First-principles data

r2SCAN meta-GGA gives MgZnO2 in P3m1 an electron–LO-phonon coupling constant α_e of 1.34, an electron polaron binding energy of 98 meV, a polaron mass for electrons of 0.37 mₑ, a hole Fröhlich coupling constant of 3.92, a hole polaron stabilization energy of 299 meV and a m_pol (holes) of 11 mₑ.
r2SCAN meta-GGA predicts that Bi14O16(SeO4)5 in #5 has an electron–LO-phonon coupling constant α_e of 3.19, an electron polaron binding energy of 146 meV, a polaron mass for electrons of 1.9 mₑ and a mean LO phonon frequency ω_LO of 44 meV.
r2SCAN meta-GGA predicts that Ba(AsF6)F in #2 has an electron–LO-phonon coupling constant α_e of 7.10, a hole Fröhlich coupling constant of 21.0 and a mean LO phonon frequency ω_LO of 31 meV.
r2SCAN meta-GGA predicts that ErBi2O4Cl in #123 has an electron–LO-phonon coupling constant α_e of 1.45, an electron polaron binding energy of 70 meV, a polaron mass for electrons of 0.37 mₑ, a hole Fröhlich coupling constant of 2.86, a hole polaron stabilization energy of 142 meV and a m_pol (holes) of 2.0 mₑ.